When ZnPd3La2Ge4 (No. 21) is calculated with r2SCAN+SOC, the N(E) within ~0.4 eV of EF is 0.390 states/eV per atom. When a Ga dopant on a Sn site in SnFe3Ta2 (No. 194) (1 of 6 replaced) is calculated with r2SCAN, the N(E) within ~0.4 eV of EF is 0.747 states/eV per atom, the near-EF spin polarization is 44.01 %, the net magnetic moment of the simulation cell (spin only) is 37 μB and the maximum local spin moment is 2.341 μB. We ran BEEF-vdW on Si substituting for As in BaCu4As2 (R-3m) (1 in 8) and found that its N(E) within ~0.4 eV of EF is 0.291 states/eV per atom. When S substituting for F in Rb2NaTiF6 (Fm-3m) (1 in 24) is calculated with r2SCAN+D3(BJ) (remark: doubtful: the cells may differ in a second way, such as a distortion that only some of them made, so their differences needn't come from the stated change), the N(E) within ~0.4 eV of EF is 0.249 states/eV per atom. When an Y dopant on a W site in D019 Ir3W (doped with 16.7% yttrium) is calculated with r2SCAN, the N(E) within ~0.4 eV of EF is 0.455 states/eV per atom. We ran r2SCAN-L on Nb3Sr4O10 (No. 139) and found that its N(E) within ~0.4 eV of EF is 0.265 states/eV per atom. When Al5Co2 (No. 194) is calculated with OFR2, the N(E) within ~0.4 eV of EF is 0.278 states/eV per atom. We ran HSE06 on a neutral Se-on-Pd antisite defect (12-fold site) in SnPd5Se (No. 123) (28-site supercell) and found that its N(E) within ~0.4 eV of EF is 0.407 states/eV per atom. When a neutral Fe vacancy (next to 3 Fe and 7 Ga) in ScFe5Ga7 (Cm) (26-atom cell) is calculated with r2SCAN, the N(E) within ~0.4 eV of EF is 0.447 states/eV per atom, the near-EF spin polarization is -22.32 %, the net magnetic moment of the simulation cell (spin only) is 20.55 μB and the maximum local spin moment is 2.747 μB. When a Sc dopant on a Nb site in C40 niobium disilicide (doped with 11.1% scandium) is calculated with SCAN, the N(E) within ~0.4 eV of EF is 0.278 states/eV per atom. When a neutral Sn vacancy (site 1 of 2) in HgSn2MgSe4 (No. 10) (32-site supercell) is calculated with r2SCAN, the N(E) within ~0.4 eV of EF is 0.180 states/eV per atom. When TaWMo3 (I4mm) is calculated with MS0, the N(E) within ~0.4 eV of EF is 0.424 states/eV per atom. When a Ta dopant on an In site in Cu3Au-type InPt3 (1 of 8 replaced) is calculated with r2SCAN+SOC, the N(E) within ~0.4 eV of EF is 0.571 states/eV per atom. We ran BEEF-vdW on Fe4PdNi5 (Pmmm) and found that its N(E) within ~0.4 eV of EF is 0.854 states/eV per atom, its near-EF spin polarization is -56.87 % and its maximum local spin moment is 2.825 μB. We ran HSEsol on a Mn dopant on a Co site in Cu2Ni2Co (No. 164) (1 of 7 replaced) (remark: doubtful: the cells may be in different spin or electronic states, so their differences needn't come from the stated change) and found that its N(E) within ~0.4 eV of EF is 0.284 states/eV per atom, its near-EF spin polarization is -26.05 %, its net magnetic moment of the simulation cell (spin only) is 27.04 μB and its maximum local spin moment is 3.882 μB. When TiTa2Sr3O9 (No. 164) is calculated with r2SCAN+SOC, the N(E) within ~0.4 eV of EF is 0.234 states/eV per atom.